Simulation summary

| Crystal | Space group | System | Theory | Remark | Result |
|---|---|---|---|---|---|
| TaNb14Ir | Cmmm | - | r2SCAN | - | mean density of states in a window of roughly ±0.4 eV centred on E_F 1.134 states/eV per atom |
| Cs2SbOF5 | I4mm | Rb substituting for Cs, 1 in 8 | LDA | doubtful: it includes the strain energy of another functional's geometry | substitution energy E_sub 0.17 eV |